DFT results

The (100) surface of LiRh2Si2 (space group P4/mbm, tetragonal) was studied in r2SCAN, where its surface energy equals 1.43 J/m2.

Within r2SCAN, Y4RuIn (space group F-43m, cubic) is found to have a calculated band gap of 0.00 eV.

Within r2SCAN+rVV10, the (110) surface of perovskite-type LuRh3B is found to have a work function of 4.23 eV.

LiMnB2O5 (space group P21/c) was studied in r2SCAN+U, where its volume equals 9.7 Å³/atom.